First-principles data

r2SCAN run on O vacancy close to the SiO₂/Al₀.₂₅Ga₀.₇₅N interface for the two polar orientations of Al₀.₂₅Ga₀.₇₅N, 2.7 Å into amorphous SiO₂ from interface 2 (N face, (0001̄), of Al₀.₂₅Ga₀.₇₅N), site bonded to 2 Si, E_F at the Al₀.₂₅Ga₀.₇₅N VBM, relative to O₂ molecules (remark: one site in one model; not checked against measurements) finished: formation energy (charge 0) = 5.88 eV
RPBE//rev-vdW-DF2 run on Rh(100) with adsorbed cyclo-CCCH₂CHCCHCHCH (remark: the same calculation in rev-vdW-DF2 missed its lab check) finished: formation energy (against CH4(g) and H2(g)) = 10.46 eV